Calculated properties

β-Si3N4(0001) with 6.0 NH2 and 6.0 NH per nm², reaction N-GaEt2* + NH3 + NH3 → N-GaEt(NH2)* + C2H6 + NH3 (co-reactant's ligand exchange; following N-H* + GaEt3 → N-GaEt2* + C2H6; the grafted Ga is bonded to one N and one NH2 of the surface), 1.50 nm² cell / r2SCAN+rVV10 (remark: other bonds change too) / post-reaction bond distance R(Ga-N) of the newly formed bond: 1.83 Å
rearranged, initially bare monoclinic ZrO2(001) surface in which 0.9 O atoms per nm² have each been replaced by 2 F, reaction O(surface) + 2 HF(g) → 2 F(surface) + H2O(g), 1.07 nm² cell / r2SCAN+rVV10 (remark: not checked against measurements; a rebuilt layer, which a real surface needn't reach) / integral reaction energy at this coverage, averaged from zero coverage: -3.08 eV